First-principles data

| Compound | Symmetry | System | Functional | Calculated band gap [eV] | experiment |
|---|---|---|---|---|---|
| Ca2 H2 Te1 | I4/mmm, no. 139 | - | PBEsol0 | 2.46 | - |
| B3As2Sb | P-4m2 | on the lattice of B3P2Sb | HSE06 | 1.12 | - |
| Au1 Ba2 Cu1 O4 | P4/mmm, no. 123 | (100) biaxial strain, ε = -2% | PBEsol+DMFT | 0.00 | - |
| Ti3Au | Cmcm | on the lattice of Ti3Rh | HSE06 | 0.00 | unstrained Ti3Au (A15, Pm-3n): band gap 0 eV (a metal, no gap) |